First-principles data

At the HSE06 hybrid DFT level, BaPd4F12 (Im-3m) shows a calculated band gap of 0.00 eV. According to r2SCAN meta-GGA, orthorhombic Cu₅Pd₃ (Cmmm) has an absorption of a small sphere in water (400 to 700 nm) of 20 μm²/μm³ and an absorption of a small sphere in water (700 to 1350 nm) of 5.3 μm²/μm³.